Calculated properties

In in place of one Co atom in the top plane of the ferromagnetic Co(0001) surface, indium relaxes away from the ideal site by BEEF-vdW on rescaled rev-vdW-DF2 geometries (remark: the same calculation in rev-vdW-DF2 missed its lab check on pure metals) => substitution energy of In for Co (In referenced to gas-phase InH₃ minus 3/2 H₂, Co to ferromagnetic bulk Co) -2.75 eV, impurity segregation energy, E(this site) − E(same site type 4.0 Å deep) -1.96 eV
clean (100) surface of TiN, C atom (bonded to H, C and N; 3.0 Å above the adsorbate-free surface's top heavy atom) of intact adsorbed imidazole, coverage = 0.86/nm2 by PBEsol ΔSCF on r2SCAN+rVV10 geometries (remark: its lab check passed, but had no case like this; the hole is probably overscreened in this small cell) => C 1s binding energy (referenced to the Fermi level, calibrated to one measured line) 286.33 eV